Calculated properties

amorphous Ga-Zn mixed oxide with a molar Ga-to-Zn ratio of 1:1, Zn atom (neighbours O at 1.93, 1.98, 2.23 and 2.36 Å; H at 1.69 Å; nearest metal Zn at 2.74 Å; 1.69 Å from the defect) at interstitial H (charge -1; as H on metal; nearest metals Zn at 1.7 Å, Zn at 1.7 Å, Zn at 2.8 Å, Zn at 3.1 Å and Ga at 3.2 Å); r2SCAN (remark: such values missed their lab check; a learned potential made the glass; usually not the lowest form at this charge); ⁶⁷Zn quadrupole coupling C_Q (eQV_zz/h): 22.4 MHz; asymmetry parameter of the nuclear quadrupole interaction: 0.58
diffusion of P in the plane of the coincidence interface of Cu(111) with Si-terminated 3C-SiC(111), matched at 13:9 surface cells, rotated by 13.9°, SiC strained by -1.4% and -1.4%; r2SCAN (remark: this method missed its lab check; an idealized interface; may depend on the cell's width); activation energy difference relative to bulk diffusion, along the easiest direction: 0.75 eV; Qgb,min − Q_bulk + E_seg: -0.19 eV
yttrium-doped wurtzite Al0.67Sc0.33N (16.7% of cation sites), (0001) film at +3% biaxial strain, one quasi-random Al24Sc16Y8N48 cell, uniform polarization reversal through the layered hexagonal structure; r2SCAN (remark: the same calculation in r2SCAN+rVV10 missed its lab check; real films switch at far lower fields); intrinsic coercive field from the maximum slope of the switching path, forward: 10.2 MV/cm; intrinsic Ec from the steepest slope of the path (backward): 10.4 MV/cm
gas-phase reaction [LiMe]2 → 2 LiMe; a collision-limit estimate on ωB97M-V//PBE0-D3(BJ) (remark: not checked against measurements); log10 of an upper bound on the high-pressure rate constant in s⁻¹ at 200 °C: -4.0; log10 of an upper bound on the high-pressure rate constant in s⁻¹ at 300 °C: -0.6; log10 of an upper bound on the high-pressure rate constant in s⁻¹ at 400 °C: 1.8
O/Mo(110) (2×1), 0.5 ML in threefold hollow sites, band of the antisymmetric deformation of CH3 bonded to N (3 modes per cell) at the reacting site after the step SiMe3(NMe2) → SiMe3* + NMe2*, 1.1 nm² cell; rev-vdW-DF2 (remark: such values missed their lab check in r2SCAN+rVV10; the product may have lower forms); harmonic vibrational frequency (intensity-weighted average): 1434 1/cm
bare, unpassivated (111) Cu2O, intact adsorbed HfCp(NMe2)3, coverage 0.81 per nm²; r2SCAN on r2SCAN+rVV10 geometries (remark: another termination may be more stable; the surface is metastable, as it has a lower form; partly dissociated, with a bond stretched by over 18%); vacuum-level shift upon adsorption (vs. the adsorbate-free surface): -1.19 eV
amorphous phase of In-Ga-Zn-O with 1:1:4 cation stoichiometry, Ga atom (bonded to 4 O; 3.86 Å from the defect) (the lower in coupling of 2 such) at an O vacancy with one H 3.0 Å away (charge -1; as H on metal; the missing O was bonded to 1 In and 2 Zn; the metals nearest to the vacant site are In at 1.5 Å, Zn at 1.7 Å, Zn at 2.6 Å, Ga at 3.1 Å and Zn at 3.1 Å); LAK on r2SCAN geometries (remark: such values missed their lab check; a learned potential made the glass; metals trap two of the electrons, and in HSE06 such forms are almost never as stable as charge +1); ⁷¹Ga quadrupolar coupling constant C_Q: -23.5 MHz
gas-phase YCl2 elimination from YCl2(NiPr2)⁺ yielding rearranged NiPr2⁺; ωB97M-V//ωB97X-D3(BJ) (remark: not checked against measurements); dissociation energy at 0 K: 1.05 eV
aqueous reaction with reactants SiF3(PH2) and H2O and products SiF3(OH) and PH3, undissociated molecules at 1 mol/L in pure water, no explicit solvent; DLPNO-CCSD(T)/CBS//B3LYP-D4 plus ωB97M-V/SMD solvation (remark: checked against only a few measurements); ΔG at 25 °C: -92.6 kJ mol⁻¹
Ti2AlC (P63/mmc), MAX-phase structure; r2SCAN; Bader net atomic charge on Al with 6 Ti and 6 Al nearest neighbours: -0.80 e; net Bader charge of Ti on the site with 3 C nearest neighbors: 1.42 e; net Bader charge of C on the site with 6 Ti nearest neighbors: -2.04 e
4H-SiC (P6_3mc, hexagonal), phosphorus-boron pair (P_{Si}–B_{Si}), 4H polytype, charge 0, Cs symmetry; PBEsol at r2SCAN's lattice (remark: the defect has a further local mode, which wasn't calculated); mean P–C distance (defect P to 4 C neighbours): 1.827 Å; mean B–C distance (defect B to 3 C neighbours): 1.740 Å
the reactant complex of the gas-phase protolysis WO(CH3O)F3 + CH3OH → WO(CH3O)2F2 + HF, singlet; PW6B95-D3(BJ)//ωB97X-D3(BJ) (remark: not checked against measurements); enthalpy relative to the separated reactants at 298 K: -76.0 kJ mol⁻¹
boron in place of an ruthenium atom in amorphous Ru80P20, mean over sites; PBEsol on r2SCAN geometries (remark: not checked against measurements; a learned potential made the glass; sites were chosen for an easy hop of the host's atom); vacancy exchange barrier with a neighboring Ru vacancy: 0.87 eV
amorphous phase of In-Ga-Zn-O with 1:4:1 cation stoichiometry, Ga atom (bonded to 4 O; 3.89 Å from the defect) at interstitial H (charge -1; as a hydroxyl; nearest metals Zn at 2.4 Å, Ga at 2.4 Å, Ga at 2.4 Å, Ga at 2.5 Å and Ga at 2.7 Å); HSE06 on r2SCAN geometries (remark: such values missed their lab check; a learned potential made the glass; metals trap two of the electrons, and in HSE06 such forms are almost never as stable as charge +1; includes a lasting rearrangement of the glass); ⁷¹Ga quadrupolar coupling constant C_Q: -21.7 MHz
sphalerite-type ZnS(110) with a 2:1 mix of molecular and dissociated (SH + H) H2S, totaling one molecule per surface Zn, band of the rock of SH2 bonded to Zn (mixed with the wag of SH2 bonded to Zn; 3 modes per cell) at the reacting site before the step S-H* + MoO2Cl2 → S-MoO2Cl* + HCl, 1.2 nm² cell; rev-vdW-DF2 (remark: not checked against measurements); IR intensity per cell with the field normal to the surface: 5.1 km/mol
amorphous InGaZnO4 surface model (OH coverage = 6.9 nm⁻²), band of the Ga-O stretch of O bonded to two Ga and In (mixed with the In-O stretch of O bonded to two Ga and In; one mode per cell) at the reacting site after the step O-GaMe2* + H2O → O-GaMe(OH)* + CH4 (earlier: GaMe3 binds at O-H and loses Me as CH4), 1.2 nm² cell; r2SCAN+rVV10 (remark: one small patch, and a learned potential made the glass; the product may have lower forms); mean internuclear distance r of the bonds taking part in the stretch: 1.882 Å; Cartesian IFC between the bonded atoms in the bond direction: 10.3 eV/Å²; portion of the band attributable to the stated motion: 33 %
O vacancy near the amorphous SiO2/β-Ga2O3(-201) interface, 2.9 Å into the β-Ga2O3 from interface 1, total charge 0, reaction: the O vacancy + H2 → 2 H on its cations; r2SCAN + harmonic transition-state theory (remark: one path at one site in one model; only H's modes are counted, with one too many at the saddle; no tunnelling; not checked against measurements); KIE (kH/kD) of the forward reaction at 125 °C: 1.7; KIE (kH/kD) of the forward reaction at 400 °C: 1.5; reverse-rate isotope ratio, H over D, at T = 125 °C: 1.2; reverse-rate isotope ratio, H over D, at T = 400 °C: 1.1
sapphire (Al2O3), rhodium on the aluminum site (Rh_{Al}), charge -3, spin 1/2, about C1 symmetry, nucleus: O with 3 Al at 1.77 to 1.87 Å and 1 Rh at 2.06 Å, 2.06 Å from the atom with the most spin; r2SCAN on HSE06 geometries (remark: this charge is never the stable one; in a test radical the isotropic part was over 25% off the all-electron value); ¹⁷O isotropic hyperfine coupling constant: -4.15 MHz; anisotropic part b of the ¹⁷O hyperfine interaction (A∥ = a_iso + 2b): -4.66 MHz
O vacancy near the amorphous Al2O3/β-Ga2O3(-201) interface, 0.7 Å into the amorphous Al2O3 from interface 2; r2SCAN (remark: one site in one model; a metastable level in HSE06; the same calculation in HSE06 missed its lab check); thermodynamic transition level ε(+1/0) relative to the β-Ga2O3 VBM: 2.83 eV
baddeleyite (ZrO2), rhodium on the zirconium site (Rh_{Zr}), charge +2, spin 3/2, about C1 symmetry, nucleus: Rh with 6 O at 1.83 to 2.13 Å, part of the defect and with the most spin; HSE06 (remark: a lower, rearranged state exists); atomic spin population (Voronoi partitioning): 1.139 electrons; Ns↑ − Ns↓ in the atom's PAW sphere: 0.003 electrons; PAW-sphere p spin population of the atom: -0.001 electrons; Nd↑ − Nd↓ in the atom's PAW sphere: 1.129 electrons; f component of the site's PAW-sphere spin magnetisation: 0.001 electrons
zincite (ZnO), nitrogen-silver pair (N_{O}–Ag_{Zn}), charge 0, spin 1, about C1 symmetry, nucleus: Zn with 3 O at 1.95 to 1.98 Å and 1 N at 1.98 Å, 1.98 Å from the atom with the most spin; DD-PBE0 on HSE06 geometries (remark: the ground state is unsure); atomic spin population (Voronoi partitioning): 0.030 electrons
cubic GaAs, oxygen-nitrogen pair (O_{As}–N_{As}), charge +1, Cs symmetry, local vibrational mode: the 4th highest of 6, shared by the defect's N and O; r2SCAN; harmonic wavenumber ν̃: 402 1/cm; harmonic wavenumber after ¹⁴N → ¹⁵N isotopic substitution at the defect N atom: 391 1/cm; harmonic vibrational frequency with ¹⁸O substituted for ¹⁶O at the defect O atom: 385 1/cm
Si dangling bond back-bonded to three Si atoms near the Al2O3/Si(001) interface, 0.5 Å into the Si from interface 2, the lower (001) face of Si against Al2O3, total charge 0, reaction: Si-H + HF → Si-F + H2; RPBE + transition-state theory with a kT/h prefactor (remark: one path at one site in one model; not checked against measurements); log10 kf (kf in s⁻¹, ZPE-corrected) at 125 °C: 1.1; log10 kf (kf in s⁻¹, ZPE-corrected) at 400 °C: 6.2; common logarithm of the zero-point-corrected back-reaction rate in s⁻¹ at 125 °C: -7.8; common logarithm of the zero-point-corrected back-reaction rate in s⁻¹ at 400 °C: 0.9
SiO2 on Si(001), Si dangling bond (backed by three Si, a model of the Pb1 centre) near the interface, 0.6 Å into the Si from interface 2, total charge 0, reaction: Si-H + H2S → Si-SH + H2; HSE06 (remark: one path at one site in one model; not checked against measurements); transition-state energy ETS referenced to the isolated neutral passivated dangling bond and H2S(g): 2.70 eV; relative energy of the final state (zero = neutral passivated site alone + H2S gas): 0.78 eV
hydroxylated monoclinic HfO2(-111) surface (2.3 terminal OH/nm², 2.3 bridging OH/nm²), surface O atom (bonded to 3 Hf, and to Ti of the adsorbate; 1.3 Å below the adsorbate-free surface's top heavy atom) beside the adsorbed product of the step O-Ti(OiPr)3* + H2O → O-Ti(OH)(OiPr)2* + iPrOH (earlier: Ti(OiPr)4 binds at O-H and loses OiPr as iPrOH), coverage 0.76 per nm²; r2SCAN ΔSCF on r2SCAN+rVV10 geometries (remark: its lab check passed, but had no case like this; the product may have lower forms); O 1s binding energy (referenced to the vacuum level of the adsorbate-free surface, calibrated to one measured line): 535.12 eV; O 1s chemical shift referenced to the substrate's own O 1s line: -0.09 eV; initial-state term of ΔEB(O 1s) relative to the substrate line: -0.11 eV; relaxation contribution to the O 1s chemical shift with respect to the substrate peak: 0.02 eV
diamond-cubic Ge, substitutional palladium (Pd_{Ge}), at the measured lattice, charge -2, atom: Ge with 1 Pd at 2.37 Å and 3 Ge at 2.42 to 2.49 Å, 2.4 Å from the defect; PBEsol ΔSCF on r2SCAN geometries (remark: such values missed their lab check; the ground state's spin is unsure; one k-point can split like atoms by about 0.3 eV; less sure, as charge may have moved towards the hole); change in germanium 2p binding energy from its perfect-crystal value: -0.64 eV
HfZrO4 (Cmmm), Ba on Zr's site; HSE06 (remark: this charge state isn't settled); nearest-neighbor Ba-O distance (charge state +2): 2.36 Å; Ba dopant offset from the lattice site at q = +2: 0.73 Å; nearest-neighbor Ba-O distance (charge state -2): 2.40 Å; Ba dopant offset from the lattice site at q = -2: 0.35 Å
gaseous Co(tmeda), name: (tetramethylethylenediamine)cobalt; binary-encounter-Bethe (BEB) theory on G0W0 levels//ωB97X-D3(BJ) (remark: not checked against measurements; a ground state's spin is unsure); total ionisation cross section σ_ion for 8 eV electrons: 2.88 Å²; total ionisation cross section σ_ion for 10 eV electrons: 4.38 Å²; total ionisation cross section σ_ion for 12 eV electrons: 5.85 Å²; total ionisation cross section σ_ion for 15 eV electrons: 8.35 Å²; total ionisation cross section σ_ion for 20 eV electrons: 13.8 Å²; total ionisation cross section σ_ion for 30 eV electrons: 21.9 Å²
wurtzite GaN (P6_3mc, hexagonal), fluorine-manganese pair (F_{i}–Mn_{Ga}), charge +2, spin 1/2, about Cs symmetry, nucleus: Ga with 4 N at 1.90 to 2.03 Å, 3.51 Å from the atom with the most spin; DD-PBE0 on HSE06 geometries (remark: may be spin-contaminated); ⁶⁹Ga quadrupole coupling constant: 60.4 MHz; atomic spin population (Voronoi partitioning): 0.000 electrons
gas-phase proton-transfer reaction Ga(CH3)3 + CH3SH → Ga(CH3S)(CH3)2 + CH4; r2SCAN-D4//ωB97X-D3(BJ) (remark: the same calculation in ωB97M-V missed its lab check on activation energies); 298 K activation enthalpy for the singlet channel measured from the separated-reactant asymptote: 16.4 kJ mol⁻¹
reaction Al(acac)I2* → Al(acac)I* + I* on Al-terminated NiAl(100), acac: acetylacetonate; RPBE//rev-vdW-DF2 (remark: the barrier may be too low, as DFT didn't follow the whole path); activation energy from the adsorbed reactant: 0.47 eV; transition-state energy referenced to the vapour-phase reactant: -1.25 eV
diamond cubic Si (Fd-3m), Al on Si's site next to Ga on Si's site, net spin 1 μB at charge -1 and 0 μB at charge -2; HSE06 (remark: the pair isn't bound at some charges; such energies were too low in their lab check); vertical photoionization energy for electron emission from charge state -2: 0.38 eV; classical (Franck-Condon) emission energy for radiative hole capture at charge -2: 0.76 eV